Computed values

bare W(110) slab, reaction [C4H7O]* + Hf(NEtMe)4 → NEtMe* + [C4H7O]Hf(NEtMe)3* (Hf(NEtMe)4 = tetrakis(ethylmethylamido)hafnium) at a full inhibitor layer of butanal (bound by butanal → C4H7O* + ½ H2; 4.0 per nm²), A = 1.48 nm² per cell by optB88-vdW//r²SCAN+rVV10 (remark: not checked against measurements; the top may be a constrained point on the way into the layer) => transition-state energy (relative to the separated reactants) 3.17 eV
bare Mo(110) slab, reaction [C4H7O]* + Mo(NtBu)2(NMe2)2 → NMe2* + [C4H7O]Mo(NtBu)2(NMe2)* (Mo(NtBu)2(NMe2)2 = bis(tert-butylimido)bis(dimethylamido)molybdenum) at a full inhibitor layer of butanal (bound by butanal → C4H7O* + ½ H2; 5.9 per nm²), A = 1.54 nm² per cell by r²SCAN+rVV10 (remark: not checked against measurements; a structure isn't fully relaxed; from a constrained structure, not a true saddle) => transition-state energy (relative to the separated reactants) 5.51 eV, activation barrier (from the adsorbed state) 6.20 eV
amorphous SiO2 with 4.1 OH per 100 Å² of surface, reaction O-[C3H9Si]* + MoO2Br2 → O-MoO2Br* + [C3H9Si]Br at a full inhibitor layer of (dimethylamino)trimethylsilane (bound by SiMe3(NMe2) + H* → SiC3H9* + C2H7N; 2.8 per nm²), less one molecule per cell,, A = 1.45 nm² per cell by optB88-vdW//r²SCAN+rVV10 (remark: not checked against measurements; one patch of a glass that a learned potential made; the slab has a lower form) => transition-state energy (relative to the separated reactants) 1.02 eV, activation barrier (from the adsorbed state) 1.71 eV, reaction energy (from the separated reactants to the adsorbed products) -0.27 eV, reaction energy (from the separated reactants to the separated products) 0.55 eV
bare Co(0001) slab, reaction Hf(NMe2)4 → Hf(NMe2)3* + NMe2* (Hf(NMe2)4 = tetrakis(dimethylamido)hafnium) at a full inhibitor layer of acetic acid (bound by AcOH → C2H3O2* + ½ H2; 6.8 per nm²), less one molecule per cell,, A = 1.47 nm² per cell by r²SCAN+rVV10 (remark: not checked against measurements; the top may be a constrained point on the way into the layer) => transition-state energy (relative to the separated reactants) -0.15 eV
a-Si3N4 with 4.3 NH2/nm² and 4.3 NH/nm², reaction [C2H3O2]* + HfCp2Cl2 → Cl* + [C2H3O2]Hf(C5H5)2Cl (HfCp2Cl2 = dichlorobis(cyclopentadienyl)hafnium) at a full inhibitor layer of acetic acid (bound by AcOH + NH2* → C2H3O2* + NH3; 4.3 per nm²), less one molecule per cell,, A = 1.16 nm² per cell by HSE06-D3(BJ)//r²SCAN+rVV10 (remark: not checked against measurements; its edge-sharing tetrahedra may be unusually reactive; one patch of a glass that a learned potential made; the slab has a lower form) => transition-state energy (relative to the separated reactants) 1.51 eV, activation barrier (from the adsorbed state) 2.63 eV, reaction energy (from the separated reactants to the adsorbed products) -0.58 eV, reaction energy (from the separated reactants to the separated products) 0.36 eV
bare Ru(0001) slab, reaction [C2H2N3]H* + Hf(NMe2)4 → [C2H2N3]Hf(NMe2)3* + HNMe2 (Hf(NMe2)4 = tetrakis(dimethylamido)hafnium) at a full inhibitor layer of 1,2,4-triazole (bound by triazole → C2H3N3*; 3.8 per nm²), less one molecule per cell,, A = 1.57 nm² per cell by optB88-vdW//r²SCAN+rVV10 (remark: not checked against measurements; the top may be a constrained point on the way into the layer) => transition-state energy (relative to the separated reactants) -0.89 eV
phosphosilicate glass (PSG) with P:Si = 1:8 (Si32P4O74 model), reaction Si-O + HBr → Si-Br + H-O of one molecule with one Si-O bond, for one representative 1.61 Å Si–O bond, attacked Si coordinated by 4 O, leaving O by 2 Si, Si–O–Si angle 162° by PBE0-D3(BJ) on r²SCAN+rVV10 geometries (remark: barely checked against measurements; the glass is a bond-switching model; probably about 0.2 eV too low, to judge by coupled cluster on molecules; the attacked bond doesn't fully break) => transition-state energy (relative to the free gas and the empty glass) 1.76 eV, activation barrier (from the molecule's lowest state beside the bond) 2.15 eV
AlN(0001), with NH2 on three in four of the top Al atoms and NH3 on the rest, reaction Mo(PhEt)2 → Mo(PhEt)* + PhEt (Mo(PhEt)2 = bis(ethylbenzene)molybdenum), 1.00 nm² cell by r²SCAN+rVV10 (remark: this method missed its lab check on barriers; a lower path may exist; a structure isn't fully relaxed; from a constrained structure, not a true saddle; the polar slab has an unscreened field) => transition-state energy (relative to the separated reactants) 0.52 eV
organosilicate glass (SiCOH) with one methyl group to three Si (modelled as Si30C10O55H30), reaction Si-O + HCl → Si-Cl + H-O of one molecule with one Si-O bond, at one 1.62 Å bond picked for a low transition state, with the attacked Si bonded to 4 O, and the leaving O to 2 Si at an angle of 122° to the bond by PBE0-D3(BJ) on r²SCAN+rVV10 geometries (remark: barely checked against measurements; the glass is a bond-switching model; probably about 0.2 eV too low, to judge by coupled cluster on molecules) => transition-state energy (relative to the free gas and the empty glass) 0.78 eV, activation barrier (from the molecule's lowest state beside the bond) 1.20 eV
amorphous Si52N56H16 (a model of Si-rich SiN:H at 13 at.% H concentration), reaction Si-H + H2O → Si-OH + H2 of one molecule with one Si-H bond, at one 1.49 Å bond picked for a low transition state and for a low product, with the attacked Si bonded to 2 H and 2 N, and the leaving H to 1 Si by rev-vdW-DF2 on r²SCAN+rVV10 geometries (remark: barely checked against measurements; the glass is a bond-switching model; probably about 0.2 eV too low, to judge by coupled cluster on molecules) => transition-state energy (relative to the free gas and the empty glass) 0.92 eV, activation barrier (from the molecule's lowest state beside the bond) 1.34 eV
amorphous HfSiO4, reaction Si-O + H2 → Si-H + H-O of one molecule with one Si-O bond, mean over 3 typical bonds by rev-vdW-DF2 on r²SCAN+rVV10 geometries (remark: barely checked against measurements; a learned potential made the glass; probably about 0.2 eV too low, to judge by coupled cluster on molecules; the search is unsure in glasses with a metal; at some sites the attacked bond doesn't fully break; at some sites a higher saddle may lie on the way) => transition-state energy (relative to the free gas and the empty glass) 2.51 eV, activation barrier (from the molecule's lowest state beside the bond) 2.55 eV
amorphous Al2O3 with 7.2 OH per 100 Å² of surface, reaction [C2H3O2]* + Mo(CO)6 → [C2H3O2]Mo(CO)5* + CO at a full inhibitor layer of acetic acid (bound by AcOH + OH* → C2H3O2* + H2O; 5.4 per nm²), A = 1.11 nm² per cell by optB88-vdW//r²SCAN+rVV10 (remark: not checked against measurements; one patch of a glass that a learned potential made; the reference layer relaxed to a lower form; the slab has a lower form) => transition-state energy (relative to the separated reactants) 0.58 eV, activation barrier (from the adsorbed state) 1.27 eV, reaction energy (from the separated reactants to the adsorbed products) 0.01 eV, reaction energy (from the separated reactants to the separated products) 0.23 eV
amorphous HfO2 with 6.7 OH per nm², reaction O-H* + MoO2Cl2 → O-MoO2Cl* + HCl at a full inhibitor layer of trimethoxy(propyl)silane (bound by Si(nPr)(OMe)3 + H* → SiC5H13O2* + CH4O; 2.5 per nm²), 1.19 nm² cell by HSE06-D3(BJ)//r²SCAN+rVV10 (remark: not checked against measurements; from a constrained structure, not a true saddle; one patch of a glass that a learned potential made) => transition-state energy (relative to the separated reactants) 0.62 eV, activation barrier (from the adsorbed state) 1.12 eV, shift of the transition-state energy by the inhibitor (inhibited less uninhibited surface, each at its best site) 1.78 eV
OH-covered Cu2O(100) (5.6 bridging OH per nm²), a model for native Cu oxide, reaction Hf(NMe2)4 → Hf(NMe2)3* + NMe2* (Hf(NMe2)4 = tetrakis(dimethylamido)hafnium) at a full inhibitor layer of aniline (bound by aniline + OH* → C6H6N* + H2O; 4.2 per nm²), less one molecule per cell,, A = 1.43 nm² per cell by optB88-vdW//r²SCAN+rVV10 (remark: not checked against measurements; the top may be a constrained point on the way into the layer) => transition-state energy (relative to the separated reactants) 1.10 eV
amorphous SiN:H containing 20 at.% hydrogen (modeled as Si44N62H26), reaction Si-H + HF → Si-F + H2 of one molecule with one Si-H bond, 3-bond average, typical sites by PBE0-D3(BJ) on r²SCAN+rVV10 geometries (remark: barely checked against measurements; the glass is a bond-switching model; probably about 0.2 eV too low, to judge by coupled cluster on molecules) => transition-state energy (relative to the free gas and the empty glass) 1.45 eV, activation barrier (from the molecule's lowest state beside the bond) 1.85 eV
bare Cu(111) slab, reaction HfCl4 → HfCl3* + Cl* at a full inhibitor layer of methanesulfonic acid (bound by MeSO3H → CH3SO3* + ½ H2; 5.4 per nm²), A = 1.48 nm² per cell by optB88-vdW//r²SCAN+rVV10 (remark: not checked against measurements; an inhibitor lifts off the surface, over an unknown barrier; from a constrained structure, not a true saddle; includes a rearrangement of the surface; the inhibitors move aside, over an unknown barrier; the reference layer relaxed to a lower form; the top may be a constrained point on the way into the layer) => transition-state energy (relative to the separated reactants) -0.65 eV, shift of the transition-state energy by the inhibitor (inhibited less uninhibited surface, each at its best site) 0.05 eV
2×1-reconstructed Si0.5Ge0.5(100) surface, one Cl per dimer atom, etch step (*Ge)(*Si)SiCl2 + Cl(g) → (*Si)SiCl3 + *Ge• (Cl• breaking the Si-Ge back bond, from the Si side; once the site has reacted with 1 Cl2), surface area of 1.22 nm² per cell by r²SCAN+rVV10 (remark: this method missed its lab check on barriers; includes the strain of a crowded layer; its electronic state is in doubt; one random arrangement of the alloy; semilocal DFT tends to lower or remove radicals' barriers; the saddle covers only a later part of the step; without the halogen atom's spin-orbit coupling) => transition-state energy (relative to the separated reactants) -1.57 eV
OSG (SiCOH) with one methyl group per Si atom (modeled as Si22C22O33H66), reaction Si-CH3 + NH3 → Si-NH2 + CH4 of one molecule with one Si-CH3 bond, 2-bond average, typical sites by r²SCAN+rVV10 (remark: barely checked against measurements; the glass is a bond-switching model; probably about 0.2 eV too low, to judge by coupled cluster on molecules; the molecule may have easier ways to react) => transition-state energy (relative to the free gas and the empty glass) 2.25 eV
bare TiN(100), reaction [C5H7O2]* + HfCl4 → Cl* + [C5H7O2]HfCl3* at a full inhibitor layer of acetylacetone (enol) (bound by Hacac → C5H7O2* + ½ H2; 3.4 per nm²), 1.78 nm² cell by r²SCAN+rVV10 (remark: not checked against measurements; an unconfirmed saddle) => transition-state energy (relative to the separated reactants) 0.41 eV, activation barrier (from the adsorbed state) 0.80 eV
amorphous SiBCN with 8 at.% H (Si28B24N54C8H10 model), reaction B-N + NH3 → B-NH2 + H-N of one molecule with one B-N bond, one scissile bond of 1.46 Å, chosen for a low-energy TS, B under attack linked to 1 N and 2 C, leaving-group N linked to 1 B and 2 Si at 98° and 130° to the scissile bond by rev-vdW-DF2 on r²SCAN+rVV10 geometries (remark: barely checked against measurements; the glass is a bond-switching model; this glass's gap and easiest reactions may be those of defects; probably about 0.2 eV too low, to judge by coupled cluster on molecules; the attacked bond doesn't fully break) => transition-state energy (relative to the free gas and the empty glass) -0.06 eV, activation barrier (from the molecule's lowest state beside the bond) 1.15 eV
2×1-reconstructed Ge(100) with both atoms of each dimer terminated by one H apiece, reaction Ge-H* + BCl3 → Ge-Cl* + BHCl2, A = 1.28 nm² per cell by ωB97M-V//r²SCAN+rVV10 with a CCSD(T) cluster correction (remark: r2SCAN+rVV10 missed its lab check on barriers) => transition-state energy (relative to the separated reactants) 0.31 eV
a-Ta2O5, reaction Ta-O + NH3 → Ta-NH2 + H-O of one molecule with one Ta-O bond, for one representative 2.13 Å Ta–O bond, attacked Ta coordinated by 6 O, leaving O by 3 Ta, at 98° and 147° to the breaking bond by r²SCAN on r²SCAN+rVV10 geometries (remark: barely checked against measurements; a learned potential made the glass; probably about 0.2 eV too low, to judge by coupled cluster on molecules; the search is unsure in glasses with a metal; the attacked bond doesn't fully break) => transition-state energy (relative to the free gas and the empty glass) 1.89 eV, activation barrier (from the molecule's lowest state beside the bond) 1.45 eV
organosilicate glass (SiCOH) in porous form (methyl:Si = 2:3, cell formula Si27C18O45H54), reaction Si-O + H2 → Si-H + H-O of one molecule with one Si-O bond, at one 1.64 Å bond selected for low transition-state and product energies, attacked Si coordinated by 3 O and 1 C, leaving O by 2 Si, Si–O–Si angle 128° by PBE0-D3(BJ) on r²SCAN+rVV10 geometries (remark: barely checked against measurements; the glass is a bond-switching model; probably about 0.2 eV too low, to judge by coupled cluster on molecules) => transition-state energy (relative to the free gas and the empty glass) 2.45 eV, activation barrier (from the molecule's lowest state beside the bond) 2.40 eV
amorphous TiO2 with 4.1 OH per nm², reaction O-[C5H13O2Si]* + HfCl4 → O-HfCl3* + [C5H13O2Si]Cl* at a full inhibitor layer of trimethoxy(propyl)silane (bound by Si(nPr)(OMe)3 + H* → SiC5H13O2* + CH4O; 2.0 per nm²), 1.46 nm² cell by r²SCAN+rVV10 (remark: not checked against measurements; one patch of a glass that a learned potential made; the top may be a constrained point on the way into the layer) => transition-state energy (relative to the separated reactants) -0.52 eV
bare Pt(111) slab, reaction Ru(tmm)(CO)3 → Ru(tmm)(CO)2* + CO* (Ru(tmm)(CO)3 = tricarbonyl(trimethylenemethane)ruthenium) at a full inhibitor layer of trimethoxy(propyl)silane (bound by Si(nPr)(OMe)3 → SiC6H15O3* + ½ H2; 1.8 per nm²), less one molecule per cell,, A = 1.67 nm² per cell by r²SCAN+rVV10 (remark: not checked against measurements) => transition-state energy (relative to the separated reactants) -3.43 eV, activation barrier (from the adsorbed state) 0.30 eV, shift of the transition-state energy by the inhibitor (inhibited less uninhibited surface, each at its best site) 0.27 eV, reaction energy (from the separated reactants to the adsorbed products) -3.68 eV
amorphous Na2Si2O5, reaction Na-O + H2O → Na-OH + H-O of one molecule with one Na-O bond, lowest found in a search over such bonds by rev-vdW-DF2 on r²SCAN+rVV10 geometries (remark: barely checked against measurements; a learned potential made the glass; probably about 0.2 eV too low, to judge by coupled cluster on molecules; the search is unsure in glasses with a metal; not counting bonds whose product is barely a minimum; includes a lasting rearrangement of the glass) => transition-state energy (relative to the free gas and the empty glass) -0.54 eV
a-Zr2Al2O7, reaction Al-O + H2O → Al-OH + H-O of one molecule with one Al-O bond, at a single typical bond 2.08 Å long, where the attacked aluminum has 5 Al–O bonds and the leaving oxygen has 2 O–Al and 2 O–Zr bonds, the reacting one at 91°, 94° and 109° to the others by rev-vdW-DF2 on r²SCAN+rVV10 geometries (remark: barely checked against measurements; a learned potential made the glass; other bonds change too; probably about 0.2 eV too low, to judge by coupled cluster on molecules; the search is unsure in glasses with a metal) => transition-state energy (relative to the free gas and the empty glass) 1.78 eV, activation barrier (from the molecule's lowest state beside the bond) 0.69 eV
Si44O66 model of amorphous SiOₓ with x = 1.5, reaction Si-O + H2O → Si-OH + H-O of one molecule with one Si-O bond, one site picked for a low-lying product, d(Si–O) = 1.63 Å, ∠Si–O–Si = 153°, attacked Si bound to 4 O, leaving O to 2 Si by r²SCAN+rVV10 (remark: barely checked against measurements; the glass is a bond-switching model; probably about 0.2 eV too low, to judge by coupled cluster on molecules) => transition-state energy (relative to the free gas and the empty glass) 0.85 eV, activation barrier (from the molecule's lowest state beside the bond) 1.50 eV
hydroxylated (-111) surface of monoclinic ZrO2, with 4.5 bridging OH groups per nm², reaction O-H* + Mo(NtBu)2(NMe2)2 → O-Mo(NtBu)(NHtBu)(NMe2)2* (Mo(NtBu)2(NMe2)2 = bis(tert-butylimido)bis(dimethylamido)molybdenum), A = 1.33 nm² per cell by r²SCAN+rVV10 (remark: this method missed its lab check on barriers) => transition-state energy (relative to the separated reactants) -1.92 eV
clean Si(001)-2×1, with one P atom in the nearest like top site that isn't bonded to the site, reaction AsH3(g) → AsH2* + H* (dissociative adsorption) at the two atoms of one dimer (bare Si and bare Si), 2.36 nm² cell by rev-vdW-DF2//r²SCAN+rVV10 (remark: r2SCAN+rVV10 missed its lab check on barriers) => transition-state energy (relative to the separated reactants) -0.27 eV, reverse barrier 2.06 eV
a-Si2N2O, reaction Si-N + H2 → Si-H + H-N of one molecule with one Si-N bond, 3-bond average, typical sites by r²SCAN on r²SCAN+rVV10 geometries (remark: barely checked against measurements; a learned potential made the glass; probably about 0.2 eV too low, to judge by coupled cluster on molecules; at some sites the attacked bond doesn't fully break) => transition-state energy (relative to the free gas and the empty glass) 2.95 eV, activation barrier (from the molecule's lowest state beside the bond) 2.28 eV